First-principles data

1. SrOs2B2 (space group I4/mmm): DFT (r2SCAN) density 9.52 g/cm³, energy above competing phases 4 meV/atom, cohesive energy 6.35 eV/atom, states at Fermi level 0.64 per eV per atom
2. Mg4Te3S (space group Pmm2): r2SCAN+rVV10 density 3.51 g/cm³, energy above competing phases 44 meV/atom, cohesive energy 3.38 eV/atom
3. K2HgSnTe4 (space group I-42m): DFT (r2SCAN) density 5.36 g/cm³, energy above competing phases -15 meV/atom, cohesive energy 2.51 eV/atom
4. Ca3FeScSi3O12 (space group Ia-3): r2SCAN+U density 3.68 g/cm³, energy above competing phases 2 meV/atom